Computed values

formula  symmetry  case  theory  remark  result
ligand-exchange equilibrium [VO$_{2}$(OH)$_{2}$]⁻ + C$_{4}$H$_{6}$O$_{6}$ ⇌ [VO$_{2}$(C$_{4}$H$_{4}$O$_{6}$)(H$_{2}$O)]⁻ + H$_{2}$O in water  -  ligand, in any protonation state: L-tartrate  ωB97M-V/SMD//B3LYP-D4 with 12 explicit outer waters plus a DLPNO-CCSD(T) correction found without them  not checked against measurements, and ωB97M-V/SMD's mean absolute error on binding constants is 1.8 log units; a large T1 diagnostic  log K at 25 °C 7.4
bare TiN(100) surface  -  reaction C6H9* + H2O → hexyne + OH* at a full inhibitor layer of 3-hexyne (bound by hexyne → C6H9* + ½ H2; 2.8 per nm²), in-plane cell area 1.78 nm², pressure of the gas 10 Pa  transition-state theory on r2SCAN+rVV10  this method missed its lab check on layers' densities and losses  Arrhenius E$_{a}$ of the reaction from the adsorbed state at 250 °C 0.50 eV; log10 of the pre-exponential factor for the reaction from the adsorbed state in s⁻¹ at 250 °C 12.9; log10(k/s⁻¹) from the adsorbed state at 250 °C 8.0; log10 of the rate constant of the reverse reaction in s⁻¹ at 250 °C 5.0; E$_{a}$ for desorption of the gaseous product (Arrhenius, 250 °C) 1.14 eV; log10 of the pre-exponential factor for product desorption in s⁻¹ at 250 °C 18.1
the reaction H2O* → OH* + H* on Rh(111) precovered with 9.9 CO per nm²  -  1.01 nm² cell  rev-vdW-DF2  this method missed its lab check on clean surfaces' barriers  reaction barrier measured from the adsorbed reactant 1.49 eV; reverse activation energy relative to the separately adsorbed products 0.70 eV; energy of the activated complex relative to the reactant in the gas phase 0.71 eV; transition-state energy relative to that on the clean surface, both referenced to the gas phase 0.30 eV
cobalt aluminide (CoAl)  Pm$\bar{3}$m  unsupported nanowire of diameter 0.93 nm with its axis along [110], made, 24 atoms/cell, cell formula Al$_{12}$Co$_{12}$  r2SCAN on rescaled PBEsol geometries  -  DOS at E$_{F}$ 0.588 states/(eV atom)